First-principles data

Task: estimate the r2SCAN+rVV10 result for a fcc Cu(110)/cubic Rb2SnCl6(111) junction, fit 3 (remark: this method failed a lab check: work of separation).
Answer: separation work 0.949 J m⁻²

Q: What does r2SCAN+rVV10 give for a hexagonal Pd2Si(11-21)/anti-ThCr2Si2-type Gd2BiO2(101) junction?
A: The separation work is 1.41 J m⁻², the shortest interatomic distance across the interface is 1.74 Å and the contact potential Vc is 1.32 eV.

Q: What does r2SCAN+rVV10 give for a fcc Pd(100)/orthorhombic Sb2Se3(100) junction?
A: The shortest interatomic distance across the interface is 2.40 Å and the interface dipole is -0.00532 eV.

Task: estimate the r2SCAN+rVV10 with HSE06 band edges result for a film of tetragonal Ba2ZnN2(001) on rock-salt MgO(100).
Answer: valence band offset Ev(Ba2ZnN2) − Ev(MgO) 2.51 eV and conduction band offset Ec(Ba2ZnN2) − Ec(MgO) -3.00 eV

Task: estimate the r2SCAN+rVV10 result for BiITe/Cu2WS4 bilayer.
Answer: binding energy Eb 11.6 meV/Å^2, interlayer separation 3.45 Å and interface dipole -0.0563 eV

Task: estimate the r2SCAN with HSE06 band edges result for the Al3Nb/amorphous Al2O3 interface (remark: a learned potential made the glass; doubtful).
Answer: EF − Ev at the interface 4.56 eV

Q: What does r2SCAN+rVV10 give for Pm-3m SrTl(110) on F-43m TiNiSn(110) (remark: this method failed a lab check: work of separation)?
A: The separation work is 2.20 J m⁻².

Q: What does PBEsol give for As2Pd2Pr in I4/mmm?
A: The heat of formation is -0.90 eV/atom.